Simulation summary

Crystal & System & Functional & Remark & Standard free energy change ΔG° at 25 °C [kJ mol⁻¹] \\
\hline
aqueous conversion of [Au(C2H3O2)2(H2O)2]⁺ (square planar, singlet, ligand bound by 2 carboxyl O) to [Au(C2H3O2)(C2H4O2)(OH)(H2O)]⁺ (square planar, singlet, ligand bound by 2 carboxyl O, protonated at carboxyl O) & balanced by liquid water; ligand, in any protonation state: acetate & r2SCAN-D4/SMD//B3LYP-D4 with no outer waters & not checked against measurements & 23.1 \\
aqueous conversion of [Fe(C10H12N2O8)(OH)]²⁻ (distorted pentagonal bipyramidal, sextet, ligand bound by 2 amine N and 4 carboxyl O) to [Fe(C10H12N2O8)(OH)]²⁻ (octahedral, sextet, ligand bound by 2 amine N and 3 carboxyl O) & ligand, in any protonation state: ethylenediaminetetraacetate & LC-ωPBE-D3(BJ)/SMD//B3LYP-D4 with no outer waters & not checked against measurements & -13.9 \\